Simulation summary

## InAl₃B₂As₆ (P1), B-site Ga (GaB) (site 1 of 2), 1 in 8
LDA results
calculated ε(lowest unoccupied) − ε(highest occupied): 0.024 eV

## MgSc₂Hf (R3̄m), neutral Sc antisite on the Hf site (ScHf), 36-atom cell
HSE12 results
D(E) averaged from about 0.4 eV below to about 0.4 eV above E_F: 0.701 states/eV per atom

## BaSrCdAs2 (Cmc21), (100) surface, 6.7 Å film
r²SCAN+D3(BJ)-ATM results
surface energy: 0.99 J m⁻²

## Ca₂IrRh₃ (R3̄m), Ir-site Pt (PtIr), 1 in 4
r²SCAN+rVV10 results
D(E) averaged from about 0.4 eV below to about 0.4 eV above E_F: 0.942 states/eV per atom

## ordered InSe₀.₅S₀.₅ (Imm2)
r²SCAN+D3(BJ) results
E_form: -0.71 eV atom⁻¹

## ordered MgS₀.₅Se₀.₅ (I4̄2d), (1 1 0) surface plane, 8.2 Å film
HSE06 results
conduction band minimum below the vacuum level: 2.96 eV

## Ca₂PtZn₃Ga₄ (P4̄m2), Ca-site Na (NaCa), 1 in 8
PBEsol results
D(E) averaged from about 0.4 eV below to about 0.4 eV above E_F: 0.392 states/eV per atom

## Sr₄AsPClBr (P2/m)
HSE06 results
volume: 31.8 Å³/atom